{"formula": "bare Ta(110)", "case": "surface Ta atom (bonded to 10 Ta, and to Ru of the adsorbate; level with the adsorbate-free surface's top heavy atom; one of 2 alike) beside the adsorbed product of the step RuCp2 → Ru(C5H5)* + C5H5*, coverage 0.81 per nm²", "xc": "RPBE ΔSCF on r2SCAN+rVV10 geometries", "remark": "its lab check passed, but had no case like this; the product may have lower forms", "EB(Ta 4f7/2) (EF = 0, calibrated to one experimental line) [eV]": 21.82, "Ta 4f7/2 binding energy shift relative to the substrate peak [eV]": 0.25}